r2SCAN+rVV10 gives La8Bi5Se (I-4) a calculated band gap including spin-orbit coupling of 0.00 eV. r2SCAN predicts that LaYRh4Ge4 (P4/mmm) has an elastic tensor component C11 of 217 GPa, an elastic tensor component C12 of 100 GPa, an elastic tensor component C13 of 96.1 GPa, an elastic tensor component C33 of 178 GPa, an elastic tensor component C44 of 74.6 GPa and an elastic tensor component C66 of 97.8 GPa. r2SCAN predicts that orthorhombic PdMgF4 (Cmmm, orthorhombic) has a largest on-site spin moment (sphere-integrated) of 1.44 Bohr magnetons. r2SCAN predicts that hexagonal Ti5Si3C (P6_3/mcm, hexagonal) has an optical reflectivity R at 450 nm of 47 %, an optical reflectivity R at 550 nm of 52 %, an optical reflectivity R at 633 nm of 50 % and an optical reflectivity R at 650 nm of 50 %. r2SCAN+rVV10 gives monoclinic Np2CaCl8 (C2/m, monoclinic) a V/N of 26.4 Å³ per atom. r2SCAN predicts that rhombohedral CaSrNBr (R3m, rhombohedral) has a density of states effective mass for electrons of 1.4 m₀, an effective conduction band density of states (300 K) of 4.1e+19 cm⁻³, an energy difference between the first and second conduction bands of 1.60 eV, a valence-band hole effective mass of 12 m₀, a m_dh* of 24 m₀ and a valence-band effective DOS at 300 K of 2.9e+21 cm⁻³. r2SCAN gives Cm4Se7S (P1) an average Bader volume of Cm of 19.5 Å³, an average atomic basin volume of selenium from Bader analysis of 26.1 Å³ and an average atomic basin volume of sulfur from Bader analysis of 26.9 Å³. r2SCAN predicts that monoclinic Mo3W6Nb (P2_1/m, monoclinic) has a DOS(E_F) (with SOC) of 0.38 per eV per atom. r2SCAN predicts that hexagonal Sn3Ti5 (P6_3/mcm, hexagonal) has an occupation n_3d per Ti atom of 3.0, a normalized first moment of the occupied Ti 3d projected density of states about E_F of -1.40 eV, an occupation n_5s per Sn atom of 1.4, a normalized first moment of the occupied Sn 5s projected density of states about E_F of -8.12 eV, an occupation n_5p per Sn atom of 3.2 and a normalized first moment of the occupied Sn 5p projected density of states about E_F of -3.00 eV. r2SCAN predicts that monoclinic Pt4Rh3V2 (C2/m, monoclinic) has a magnetic moment per atom of 0.09 μB per atom. r2SCAN predicts that Sc2Pt2Al (C2/c) has a wavelength of the dip in reflectivity of 390 nm and a reflectivity at the dip of 40 %. r2SCAN gives cubic IrNiSc2 (Fm-3m, cubic) a distance between the nearest scandium and iridium atoms of 2.76 Å and a distance between the nearest scandium and nickel atoms of 2.76 Å. r2SCAN+U gives trigonal Cr2YBa2F11 (P3_2, trigonal) a bulk modulus K of 62 GPa. HSE06 predicts that cubic CoFe4Ta (F-43m, cubic) has a calculated band gap E_g of 0.00 eV. r2SCAN+rVV10 predicts that monoclinic Zn2CdAsI3 (Pm, monoclinic) has a density of states effective mass for electrons of 0.17 m₀, an effective conduction band density of states (300 K) of 1.7e+18 cm⁻³, an energy difference between the first and second conduction bands of 0.69 eV, a valence-band hole effective mass of 0.49 m₀, a m_dh* of 0.88 m₀ and a valence-band effective DOS at 300 K of 2.1e+19 cm⁻³. HSE06 predicts that tetragonal NbCs2Br2Cl4 (I4/mmm, tetragonal) has a calculated minimum vertical gap between the valence and conduction bands of 1.40 eV. r2SCAN gives orthorhombic In3Au3Eu (Pmmn, orthorhombic) an occupation n_5s per In atom of 1.2, a normalized first moment of the occupied In 5s projected density of states about E_F of -5.66 eV, an occupation n_5p per In atom of 2.2 and a normalized first moment of the occupied In 5p projected density of states about E_F of -3.35 eV. r2SCAN gives tetragonal Rh2HfMg (P4/mmm, tetragonal) a wavelength of the dip in reflectivity of 400 nm and a reflectivity at the dip of 36 %. r2SCAN gives tetragonal Rh5Ca2GeSi2 (P4/mbm, tetragonal) an unscreened Drude ħω_p of 2.95 eV, a minimum Drude plasma frequency over polarization directions of 2.05 eV, a lowest plasmon energy of 13.22 eV, a negative of the ratio of the real to the imaginary part of the permittivity at 633 nm of 0.01, an absorptance averaged over the solar spectrum in the opaque limit of 46 % and a fraction of daylight transmitted by a 10-nm-thick film of 27 %. r2SCAN predicts that orthorhombic RuNbGe (Pnma, orthorhombic) has a ρ × λ (worst axis) of 20.4 ×10⁻¹⁶ Ω m². r2SCAN predicts that orthorhombic Al11Zr4Si (Pmmm, orthorhombic) has a ħω_p of 4.24 eV, a Fermi velocity v_F (rms) of 6.35 ×10⁵ m/s, a λ × ρ_0 of 19.2 ×10⁻¹⁶ Ω m², a minimum plasma energy ħω_p of 3.19 eV, a largest intraband plasma frequency of 4.73 eV and a best-axis ρλ of 15.8 ×10⁻¹⁶ Ω m². r2SCAN predicts that Hf3MnAl3Si2 (P-62m) has an average atomic basin volume of hafnium from Bader analysis of 14.9 Å³, an average atomic basin volume of manganese from Bader analysis of 24.7 Å³, an average atomic basin volume of aluminum from Bader analysis of 9.0 Å³ and an average atomic basin volume of silicon from Bader analysis of 24.9 Å³. HSE06 predicts that triclinic C8H18BBr2NO2 (P-1, triclinic) has a calculated band gap E_g of 5.75 eV. r2SCAN predicts that trigonal Ga2Pt2MgSc (P-3m1, trigonal) has a ΔE_f of -0.93 eV atom⁻¹. r2SCAN gives cubic IrMgNd4 (F-43m, cubic) (remark: 4f levels left out) a calculated band gap E_g of 0.00 eV. r2SCAN predicts that TaCoRuCu (Pmmm) has a logarithmic derivative of the magnetic moment with respect to volume of 1.80 and an inverse volume compressibility of 225 GPa. r2SCAN predicts that monoclinic Pt2Sc3Si4 (C2/m, monoclinic) has an elastic tensor component C11 of 228 GPa, an elastic tensor component C12 of 104 GPa, an elastic tensor component C13 of 94.5 GPa, an elastic tensor component C22 of 249 GPa, an elastic tensor component C23 of 95.0 GPa and an elastic tensor component C33 of 210 GPa. r2SCAN+rVV10 shifted to the HSE06 gap predicts that monoclinic SbNS (P2_1/c, monoclinic) has a n(589 nm) nearly ⊥ bc of 2.19, a RI at 589 nm (along b) of 2.77 and a refractive index at 9° from [001] at a wavelength of 589 nm of 2.79. r2SCAN+rVV10 gives monoclinic ordered CdBr0.5Cl1.5 (Pm, monoclinic) an average electron effective mass of 0.36 m₀. r2SCAN gives monoclinic MgMoO4 (magnesium molybdate) (P2/c, monoclinic) a distance between the nearest molybdenum and oxygen atoms of 1.79 Å and a distance between the nearest magnesium and oxygen atoms of 2.04 Å. r2SCAN predicts that tetragonal Bi4AgF13 (I-4, tetragonal) has a ratio of bulk to shear moduli (K/G) of 1.90, a longitudinal speed of sound of 3.36 km/s, a transverse wave speed c_T of 1.87 km/s, an average speed of sound of 2.08 km/s, a Debye temperature T_D of 258 K and a lower limit of lattice thermal conductivity of 0.68 W/m·K. r2SCAN gives rhombohedral Zn2Ni3Ti2 (R-3m, rhombohedral) an imaginary part of the interband dielectric function at 3 eV of 19 and an imaginary part of the interband dielectric function at 5 eV of 9.6.